DFT results

Q: What does LDA give for a Cd2HgSSe2(100) slab (space group I-4m2) (6.4 Å thick layer)?
A: The calculated minimum vertical band gap is 1.017 eV.